DFT results

compound, symmetry, case, method, remark, result
In2ScLaO6, R-3, -0.8% uniaxial strain along [11-20], PBEsol, -, V/N 15 Å^3/atom
LaSbS2F2, Pmn21, +2.25% biaxial strain in the (001) plane, r2SCAN, -, lattice strain Δd/d0 of the (001) planes -2.872 %
Ge3Si5, I-42m, -, QSGW, -, theoretical energy band gap 1.1 eV
PoGa2S4, I4/m, -, vdW-DF-cx, -, theoretical energy band gap 1.5 eV
Ca3SnF2, Cmcm, +1.6% biaxial strain in the (001) plane, r2SCAN+D3(BJ), -, minimum optical phonon frequency ω_min at the Γ point (imaginary modes negative) 55.23 cm-1; average high-frequency dielectric constant 9.047; zero-frequency electronic refractive index (directional average) 3.008
AlScPAs, R3m, +1% biaxial strain in the (11-20) plane, HSE06, -, theoretical Eg (direct) 2.142 eV
PdMo2Ti3, P4/mmm, -, PBEsol+DMFT, -, largest long-lived d-shell local moment in the paramagnetic state 0.145 Bohr magnetons; maximum equal-time d-shell moment 1.771 Bohr magnetons; quasiparticle mass enhancement 1/Z 1.152
CdZn3S3Te, Cm, -, PBEsol, -, V/N 23 Å^3/atom
LaBa2SbO6, Fm-3m, on the lattice of Ba2HoSbO6, HSE06, without LO-TO splitting, highest optical phonon frequency at Γ 856 cm-1
HBr phase III, Cmc21, -, HSE06+D3, without LO-TO splitting, highest optical phonon frequency at Γ 2446 cm-1
Pd2SrSiAs, I4mm, -, HSE12s, -, V/N 19 Å^3/atom
Zr5Te, Cmmm, at 8 GPa, HSE06, -, minimum optical phonon frequency ω_min at the Γ point (imaginary modes negative) -69.19 cm-1